{"formula": "reduced-density amorphous InGaZnO4 (ρ = 5.53 g cm⁻³)", "case": "Ga atom (bonded to 4 O; 3.37 Å from the defect) at an O vacancy holding one H (charge -1; as H on metal; the missing O was bonded to 1 In and 2 Zn; nearest metals Zn at 1.2 Å, In at 1.9 Å, Zn at 2.1 Å, Ga at 3.1 Å and Zn at 3.7 Å)", "xc": "HSE06 on r2SCAN geometries", "remark": "such values missed their lab check; a learned potential made the glass; metals trap two of the electrons, and in HSE06 such forms are almost never as stable as charge +1; includes a lasting rearrangement of the glass; the sign means little, as η is near 1", "gallium-71 quadrupolar coupling C_Q [MHz]": -20.5}